| Crystal | Space group | System | Method | Remark | Result |
|---|---|---|---|---|---|
| hydroxylated hexagonal La2O3(0001), with 10.0 OH per nm² | - | surface O atom (bonded to O and 3 La; 2.7 Å below the adsorbate-free surface's top heavy atom) beside reacted F2 (split into 2 × F (on La)), coverage 0.83 per nm² | r2SCAN ΔSCF on r2SCAN+rVV10 geometries | its lab check passed, but had no case like this; one of several forms of this termination; the surface is metastable, as it has a lower form; the substrate's O line converged slowly; other products may be lower; a little less sure, as it converged slowly | core-level O 1s binding-energy shift (relative to the substrate's own line) 2.92 eV; final-state (screening) part of the O 1s shift (relative to the substrate's own line) 0.45 eV |
| In-Ga-Zn oxide (amorphous, 2:1:2 metal atomic ratio) | - | O atom (of a hydroxyl; neighbours Zn at 2.03 Å (which has 4 O), In at 2.15 Å (6 O), In at 2.29 Å (6 O); H at 1.011 Å; 1.01 Å from the defect) at interstitial H (charge +1; as a hydroxyl; nearest metals In at 2.6 Å, Zn at 2.7 Å, In at 2.7 Å, Ga at 2.7 Å and In at 3.0 Å) | r2SCAN ΔSCF | a learned potential made the glass; without the cell's charged background, about 0.2 eV higher per unit of positive charge | core-level O 1s binding-energy shift (relative to its element's mean in the defect-free film) 1.24 eV |
| (101)-oriented α-cristobalite SiO2 with 4.9 × 10¹⁴ surface Cl atoms/cm² | - | O atom (in O3; bonded to O, and to Si of the surface) of reacted O3 (turned into ClO3 (with Cl from the slab, on Si)), surface concentration Γ = 0.61 nm⁻² | PBEsol ΔSCF on r2SCAN+rVV10 geometries | not checked against measurements; other products may be lower; less sure, as electrons probably drifted into a level that the hole pulls down | core-level O 1s binding-energy shift (relative to O bonded to O in gaseous O3) -3.48 eV |
| amorphous ternary oxide containing indium and zinc in a mole ratio of 1 to 1 | - | O atom (of a hydroxyl; neighbours In at 2.17 Å (which has 5 O), Zn at 2.18 Å (5 O), In at 2.36 Å (5 O); H at 0.985 Å; 0.98 Å from the defect) at interstitial H (charge -1; as a hydroxyl; nearest metals Zn at 2.5 Å, Zn at 2.5 Å, In at 2.6 Å, In at 2.9 Å and In at 3.1 Å) | HSE06 ΔSCF on r2SCAN geometries | a learned potential made the glass; it may ionize in a larger cell; metals trap two of the electrons, and in HSE06 such forms are almost never as stable as charge +1; includes a lasting rearrangement of the glass; without the cell's charged background, about 0.2 eV higher per unit of positive charge | core-level O 1s binding-energy shift (relative to its element's mean in the defect-free film) 1.53 eV |
| ordered Hf0.5Zr0.5O2 | Pc, no. 7 | Y_Zr–Ti_Hf pair, polar orthorhombic phase, Hf and Zr in alternate (001) planes, charge -1, atom: O with 1 Ti at 1.87 Å, 1 Zr at 2.14 Å and 1 Y at 2.18 Å, 1.9 Å from the defect | r2SCAN ΔSCF | such values missed their lab check | core-level O 1s binding-energy shift (relative to the same site in the perfect crystal) -0.29 eV; core-level O 1s binding-energy shift (relative to the mean over O's sites in the perfect crystal) -0.51 eV; initial-state part of the O 1s shift (relative to the same site in the perfect crystal) -0.11 eV; final-state (screening) part of the O 1s shift (relative to the same site in the perfect crystal) -0.18 eV |
| bare Si0.5Ge0.5(100) slab with surface dimers buckled in a p(2 × 2) pattern | - | O atom (bonded to C) of intact adsorbed CO2, surface concentration Γ = 0.82 nm⁻² | HSE06 ΔSCF on r2SCAN+rVV10 geometries | not checked against measurements; one random arrangement of the alloy; less sure, as electrons probably drifted into a level that the hole pulls down | core-level O 1s binding-energy shift (relative to O bonded to C in gaseous CO2) -5.46 eV |
| amorphous HfO2 with 6.7 OH per nm² | - | O atom (in C4H13HfN2O; bonded to H and Hf; accepting 2 H bonds from O) of the adsorbed product of the step O-Hf(NMe2)3* + H2O → O-Hf(NMe2)2(OH)* + HNMe2 (earlier: Hf(NMe2)4 binds at O-H and loses NMe2 as HNMe2), coverage 0.84 per nm² | PBEsol ΔSCF on r2SCAN+rVV10 geometries | not checked against measurements; one small patch, and a learned potential made the glass; the product may have lower forms | core-level O 1s binding-energy shift (relative to O bonded to 2 H in gaseous H2O) -3.81 eV |
| amorphous SiO2 on amorphous InGaZnO4 | - | added O atom (bonded to 1 O at 1.46 Å and 1 In at 2.21 Å with an angle of 104°; 3.2 Å into the amorphous InGaZnO4 from the interface) at interstitial O (charge 0; 3.2 Å into the amorphous InGaZnO4 from the interface) in a stack | PBEsol ΔSCF on HSE06 geometries | atoms' shifts narrowly missed their lab check; one small model of the interface; includes a wider rearrangement of the stack | core-level O 1s binding-energy shift (relative to the mean line inside the amorphous InGaZnO4 without the defect) 1.16 eV; initial-state part of the O 1s shift (relative to the mean line inside the amorphous InGaZnO4 without the defect) 1.07 eV; final-state (screening) part of the O 1s shift (relative to the mean line inside the amorphous InGaZnO4 without the defect) 0.09 eV |
| magnesium oxide | - | Hg_Mg, charge 0, atom: O with 5 Mg at 1.98 to 2.13 Å and 1 Hg at 2.28 Å, 2.3 Å from the defect | PBEsol ΔSCF on r2SCAN geometries | such values missed their lab check | core-level O 1s binding-energy shift (relative to the perfect crystal) -0.26 eV |
| In-Ga-Zn oxide (amorphous, 1:1:2 metal atomic ratio) | - | O atom (neighbours Zn at 1.91 Å (which has 4 O), Zn at 1.96 Å (5 O), Zn at 2.03 Å (4 O), Zn at 2.05 Å (4 O); 2.58 Å from the defect) at interstitial H (charge -1; as H on metal; nearest metals Zn at 1.8 Å, Zn at 1.8 Å, Zn at 2.5 Å, Zn at 2.7 Å and In at 3.0 Å) | r2SCAN ΔSCF | not checked against measurements; a learned potential made the glass; usually not the lowest form at this charge; without the cell's charged background, about 0.2 eV higher per unit of positive charge | core-level O 1s binding-energy shift (relative to its element's mean in the defect-free film) -0.31 eV |
| hafnon (hafnium silicate) | - | H_i–Ti_Hf pair, charge +1, atom: O with 1 H at 0.99 Å, 1 Si at 1.71 Å, 1 Ti at 2.30 Å and 1 Hf at 2.46 Å, 1.0 Å from the defect | r2SCAN ΔSCF | such values missed their lab check | core-level O 1s binding-energy shift (relative to the perfect crystal) 2.59 eV; initial-state part of the O 1s shift (relative to the perfect crystal) 2.22 eV; final-state (screening) part of the O 1s shift (relative to the perfect crystal) 0.37 eV |
| amorphous ternary oxide containing indium and zinc in a mole ratio of 2 to 1 | - | O atom (neighbours Zn at 1.97 Å (which has 3 O), In at 2.15 Å (6 O), In at 2.15 Å (6 O), In at 2.31 Å (6 O); 2.7 Å from the defect) at interstitial H (charge -1; as H on metal; nearest metals Zn at 1.7 Å, In at 2.1 Å, In at 2.2 Å, In at 3.0 Å and In at 3.0 Å) | HSE06 ΔSCF on r2SCAN geometries | not checked against measurements; a learned potential made the glass; usually not the lowest form at this charge; without the cell's charged background, about 0.2 eV higher per unit of positive charge | core-level O 1s binding-energy shift (relative to its element's mean in the defect-free film) -0.13 eV |
| amorphous Al2O3 on amorphous SiO2 | - | O atom (bonded to 4 Al at 1.82 to 1.99 Å; 4.8 Å from the defect's centre; 1.6 Å into the amorphous Al2O3 from the interface) at an O vacancy with added 2 F (charge 0; 1.8 Å into the amorphous Al2O3 from the interface) in a stack | PBEsol ΔSCF on HSE06 geometries | atoms' shifts narrowly missed their lab check; one small model of the interface; includes a wider rearrangement of the stack | core-level O 1s binding-energy shift (relative to the mean line inside the amorphous Al2O3 without the defect) 0.34 eV; initial-state part of the O 1s shift (relative to the mean line inside the amorphous Al2O3 without the defect) 0.31 eV; final-state (screening) part of the O 1s shift (relative to the mean line inside the amorphous Al2O3 without the defect) 0.03 eV |
| bare C54-TiSi2(001) | - | O atom (bonded to S, and to Si and Ti of the surface) of intact adsorbed SO2, coverage 0.64 per nm² | PBEsol ΔSCF on r2SCAN+rVV10 geometries | not checked against measurements; the thin slab distorts; the surface is metastable, as it has a lower form; at best metastable, as a reacted form is lower | core-level O 1s binding-energy shift (relative to O bonded to S in gaseous SO2, after adding the adsorbate-free surface's work function) -4.01 eV |
| pristine ruthenium (0001) substrate | - | O atom (bonded to C, and to Ru of the surface; accepting an H bond from O) of intact adsorbed 2,2,6,6-tetramethyl-3,5-heptanedione (enol), surface concentration Γ = 0.63 nm⁻² | RPBE ΔSCF on r2SCAN+rVV10 geometries | not checked against measurements | core-level O 1s binding-energy shift (relative to O bonded to C in gaseous Hthd, after adding the adsorbate-free surface's work function) -1.43 eV |
| monoclinic zirconia | - | H_i–Hf_Zr pair, charge -1, atom: O with 1 Hf at 2.09 Å and 3 Zr at 2.14 to 2.32 Å, 2.1 Å from the defect | r2SCAN ΔSCF | such values missed their lab check | core-level O 1s binding-energy shift (relative to the same site in the perfect crystal) -0.48 eV; core-level O 1s binding-energy shift (relative to the mean over O's sites in the perfect crystal) -0.26 eV; initial-state part of the O 1s shift (relative to the same site in the perfect crystal) -0.47 eV; final-state (screening) part of the O 1s shift (relative to the same site in the perfect crystal) -0.01 eV |
| SiO2 layer on the (110) surface of silicon | - | O atom (bonded to 1 Si at 1.60 Å and 1 Sb at 1.94 Å with an angle of 149°; bonded to the added Sb; 1.9 Å into the amorphous SiO2 from the interface) at a Si dangling bond (backed by two O and one Si) with Sb in place of the Si (charge 0; 1.7 Å into the amorphous SiO2 from the interface) in a stack | PBEsol ΔSCF on HSE06 geometries | atoms' shifts narrowly missed their lab check; one small model of the interface | core-level O 1s binding-energy shift (relative to the mean line inside the amorphous SiO2 without the defect) -1.62 eV; initial-state part of the O 1s shift (relative to the mean line inside the amorphous SiO2 without the defect) -0.45 eV; final-state (screening) part of the O 1s shift (relative to the mean line inside the amorphous SiO2 without the defect) -1.17 eV |
| a-Al2O3/a-InGa3Zn2O8 stack | - | O atom (bonded to 1 Ga at 1.82 Å, 1 Zn at 1.98 Å and 1 In at 2.08 Å; 1.6 Å from the defect's centre; 3.0 Å into the amorphous InGa3Zn2O8 from the interface) at interstitial H (charge +1; 1.6 Å into the amorphous InGa3Zn2O8 from the interface) in a stack | r2SCAN ΔSCF on HSE06 geometries | atoms' shifts narrowly missed their lab check; one small model of the interface | core-level O 1s binding-energy shift (relative to the same atom without the defect) 0.55 eV |
| amorphous In-Ga-Zn oxide (In:Ga:Zn = 1:1:4) | - | O atom (of those within 4 Å) whose 1s level changes most at interstitial H (charge -1) | r2SCAN ΔSCF | not checked against measurements; a learned potential made the glass; without the cell's charged background, about 0.2 eV higher per unit of positive charge; some sites include a lasting rearrangement of the glass; most sites probably have a lower form | core-level O 1s binding-energy shift (relative to its element's mean in the defect-free film, mean over 24 sites) -0.38 eV; core-level O 1s binding-energy shift (relative to its element's mean in the defect-free film, lowest of 24 sites) -1.17 eV; core-level O 1s binding-energy shift (relative to its element's mean in the defect-free film, highest of 24 sites) 0.82 eV; core-level O 1s binding-energy shift (relative to its element's mean in the defect-free film, mean over the 3 sites where it's bonded to 1 Ga and 3 Zn) 0.11 eV; core-level O 1s binding-energy shift (relative to its element's mean in the defect-free film, mean over the 3 sites where it's bonded to 1 In, 1 Ga and 1 Zn) -0.19 eV |
| a-Al2O3/a-In3GaZn2O8 stack | - | O atom (bonded to 2 Al at 1.74 to 1.78 Å with an angle of 121°; 2.4 Å from the defect's centre; 0.4 Å into the amorphous In3GaZn2O8 from the interface) at C on O's site with added H (charge +5; 0.7 Å into the amorphous In3GaZn2O8 from the interface) in a stack | HSE06 ΔSCF | atoms' shifts narrowly missed their lab check; one small model of the interface; includes a wider rearrangement of the stack; an unsure alignment; atoms move off their sites | core-level O 1s binding-energy shift (relative to the same atom without the defect) -0.79 eV |
| amorphous ternary oxide containing indium and zinc in a mole ratio of 1 to 5 | - | O atom (neighbours Zn at 1.91 Å (which has 4 O), Zn at 1.96 Å (4 O), Zn at 2.02 Å (4 O), Zn at 2.02 Å (3 O); 2.6 Å from the defect) at an O vacancy holding one H (charge -1; as H on metal; the missing O was bonded to 4 Zn; nearest metals Zn at 1.7 Å, Zn at 1.8 Å, Zn at 1.9 Å, Zn at 2.1 Å and Zn at 3.2 Å) | HSE06 ΔSCF on r2SCAN geometries | not checked against measurements; a learned potential made the glass; it may ionize in a larger cell; metals trap two of the electrons, and in HSE06 such forms are almost never as stable as charge +1; without the cell's charged background, about 0.2 eV higher per unit of positive charge | core-level O 1s binding-energy shift (relative to its element's mean in the defect-free film) -0.15 eV |
| F- and NH-terminated amorphous Si3N4 (4.3 and 4.3 per nm², respectively) | - | O atom (in O2; bonded to O, and to Si of the surface) of reacted O3 (split into O (on N) and O2 (on Si)), surface concentration Γ = 0.86 nm⁻² | r2SCAN ΔSCF on r2SCAN+rVV10 geometries | not checked against measurements; one small patch, and a learned potential made the glass; the surface is metastable, as it has a lower form; other products may be lower | core-level O 1s binding-energy shift (relative to O bonded to O in gaseous O3) -3.81 eV; initial-state part of the O 1s shift (relative to O bonded to O in gaseous O3) -1.44 eV; final-state (screening) part of the O 1s shift (relative to O bonded to O in gaseous O3) -2.37 eV |
| pristine copper (111) substrate | - | O atom (bonded to C and Si, and to Cu of the surface; one of 2 alike) of intact adsorbed Si(nPr)(OMe)3, surface concentration Γ = 0.67 nm⁻² | PBEsol ΔSCF on r2SCAN+rVV10 geometries | not checked against measurements | core-level O 1s binding-energy shift (relative to O bonded to C and Si in gaseous Si(nPr)(OMe)3, after adding the adsorbate-free surface's work function) -0.22 eV |
| bare Co(0001) | - | O atom (in CO; bonded to C) of reacted COS (split into CO (on Co) and S (on Co)), coverage 1.19 per nm² | RPBE ΔSCF on r2SCAN+rVV10 geometries | not checked against measurements; other products may be lower | core-level O 1s binding-energy shift (relative to O bonded to C in gaseous COS, after adding the adsorbate-free surface's work function) -4.77 eV |